[r2SCAN + harmonic transition-state theory] TaN (P-6m2), I migration by the interstitial mechanism, at rest I takes a site of N and pushes that atom out, in the fastest direction, within the (001) plane, under 1 bar of I2, as if the solution stayed dilute and no compound formed (remark: not checked against measurements; the small cell strains the interstitial, raising its energy; the small cell strains the saddle, raising its energy; one saddle of the network is mostly a move of host atoms, with an assumed prefactor; a lower path may have been missed): log₁₀ of the permeability Φ (atoms m⁻¹ s⁻¹) at 100 °C = -280.1, log₁₀ of the permeability Φ (atoms m⁻¹ s⁻¹) at 400 °C = -147.7, log₁₀ of the permeability Φ (atoms m⁻¹ s⁻¹) at 800 °C = -86.3
[r2SCAN + harmonic transition-state theory] tetragonal tungsten disilicide (WSi2) (I4/mmm), Cl diffusing interstitially, in the fastest direction, within the (001) plane, under 1 bar each of HCl and H2, as if the solution stayed dilute and no compound formed (remark: not checked against measurements): log₁₀ of the permeability Φ (atoms m⁻¹ s⁻¹) at 100 °C = -137.1, log₁₀ of the permeability Φ (atoms m⁻¹ s⁻¹) at 400 °C = -68.3, log₁₀ of the permeability Φ (atoms m⁻¹ s⁻¹) at 800 °C = -36.4
[PBEsol + harmonic transition-state theory on rescaled r2SCAN geometries and vibrations] cubic ruthenium monosilicide (RuSi) (Pm-3m), Ar diffusing interstitially, at rest Ar takes a site of Si and pushes that atom out, under 1 bar of Ar, as if the solution stayed dilute and no compound formed (remark: not checked against measurements; the small cell strains the interstitial, raising its energy; the small cell strains the saddle, raising its energy): log₁₀ of the permeability Φ (atoms m⁻¹ s⁻¹) at 100 °C = -180.7, log₁₀ of the permeability Φ (atoms m⁻¹ s⁻¹) at 400 °C = -93.4, log₁₀ of the permeability Φ (atoms m⁻¹ s⁻¹) at 800 °C = -52.9
[r2SCAN+rVV10 + harmonic transition-state theory on rescaled r2SCAN geometries and vibrations] cubic cobalt aluminide (CoAl) (Pm-3m), Ar diffusing interstitially, under 1 bar of Ar, as if the solution stayed dilute and no compound formed (remark: not checked against measurements; run without spin, though r2SCAN would give the crystal moments; the small cell strains the interstitial, raising its energy; the small cell strains the saddle, raising its energy): log₁₀ of the permeability Φ (atoms m⁻¹ s⁻¹) at 100 °C = -177.4, log₁₀ of the permeability Φ (atoms m⁻¹ s⁻¹) at 400 °C = -91.5, log₁₀ of the permeability Φ (atoms m⁻¹ s⁻¹) at 800 °C = -51.7
[r2SCAN + harmonic transition-state theory] hexagonal tungsten carbide (WC) (P-6m2), N diffusing interstitially, at rest N takes a site of C and pushes that atom out, in the fastest direction, nearly isotropic, under 1 bar each of NH3 and H2, as if the solution stayed dilute and no compound formed (remark: not checked against measurements; a lower path may have been missed): log₁₀ of the permeability Φ (atoms m⁻¹ s⁻¹) at 100 °C = -71.4, log₁₀ of the permeability Φ (atoms m⁻¹ s⁻¹) at 400 °C = -28.8, log₁₀ of the permeability Φ (atoms m⁻¹ s⁻¹) at 800 °C = -8.8
[RPBE + harmonic transition-state theory on rescaled r2SCAN geometries and vibrations] Ta (Im-3m), P migration by the interstitial mechanism, under 1 bar of P2, as if the solution stayed dilute and no compound formed (remark: not checked against measurements; beyond the dilute limit, so only a formal value): log₁₀ of the permeability Φ (atoms m⁻¹ s⁻¹) at 100 °C = 9.6
[RPBE + harmonic transition-state theory on rescaled r2SCAN geometries and vibrations] NbSi2 (P6222), O migration by the interstitial mechanism, in the fastest direction, within the (001) plane, under 1 bar of O2, as if the solution stayed dilute and no compound formed (remark: not checked against measurements; reaching this path from the most stable site may cost more): log₁₀ of the permeability Φ (atoms m⁻¹ s⁻¹) at 100 °C = 9.3, log₁₀ of the permeability Φ (atoms m⁻¹ s⁻¹) at 400 °C = 12.7, log₁₀ of the permeability Φ (atoms m⁻¹ s⁻¹) at 800 °C = 14.5
[RPBE + harmonic transition-state theory on rescaled r2SCAN geometries and vibrations] cubic rhodium aluminide (RhAl) (Pm-3m), Br diffusing interstitially, under 1 bar of Br2, as if the solution stayed dilute and no compound formed (remark: not checked against measurements; the small cell strains the interstitial, raising its energy; the small cell strains the saddle, raising its energy): log₁₀ of the permeability Φ (atoms m⁻¹ s⁻¹) at 100 °C = -110.7, log₁₀ of the permeability Φ (atoms m⁻¹ s⁻¹) at 400 °C = -53.6, log₁₀ of the permeability Φ (atoms m⁻¹ s⁻¹) at 800 °C = -27.1
[r2SCAN + harmonic transition-state theory] NbC (Fm-3m), F migration by the interstitial mechanism, at rest F takes a site of C and pushes that atom out, under 1 bar each of HF and H2, as if the solution stayed dilute and no compound formed (remark: not checked against measurements; the defect's cell may have distorted, which slightly raises its energy; one saddle of the network is mostly a move of host atoms, with an assumed prefactor): log₁₀ of the permeability Φ (atoms m⁻¹ s⁻¹) at 100 °C = -65.4, log₁₀ of the permeability Φ (atoms m⁻¹ s⁻¹) at 400 °C = -28.5, log₁₀ of the permeability Φ (atoms m⁻¹ s⁻¹) at 800 °C = -11.3
[r2SCAN + harmonic transition-state theory on rescaled RPBE geometries and vibrations] cubic nickel (Ni) (Fm-3m), P diffusing interstitially, ferromagnetic, under 1 bar each of PH3 and H2, as if the solution stayed dilute and no compound formed (remark: not checked against measurements; this functional tends to overestimate metals' moments): log₁₀ of the permeability Φ (atoms m⁻¹ s⁻¹) at 100 °C = -14.8, log₁₀ of the permeability Φ (atoms m⁻¹ s⁻¹) at 400 °C = 2.4, log₁₀ of the permeability Φ (atoms m⁻¹ s⁻¹) at 800 °C = 10.6
[r2SCAN+rVV10 + harmonic transition-state theory on rescaled r2SCAN geometries and vibrations] cubic trinickel aluminide (Ni3Al) (Pm-3m), P diffusing interstitially, on the way P takes a site of Ni and pushes that atom out, under 1 bar of P2, as if the solution stayed dilute and no compound formed (remark: not checked against measurements; run without spin, though r2SCAN would give the crystal moments): log₁₀ of the permeability Φ (atoms m⁻¹ s⁻¹) at 800 °C = 12.4
[r2SCAN + harmonic transition-state theory] tetragonal iridium oxide (IrO2) (P42/mnm), He diffusing interstitially, in the fastest direction, along [001], under 1 bar of He, as if the solution stayed dilute and no compound formed (remark: not checked against measurements; rough, as the barrier is comparable to kT): log₁₀ of the permeability Φ (atoms m⁻¹ s⁻¹) at 100 °C = -13.9, log₁₀ of the permeability Φ (atoms m⁻¹ s⁻¹) at 400 °C = -0.7, log₁₀ of the permeability Φ (atoms m⁻¹ s⁻¹) at 800 °C = 5.5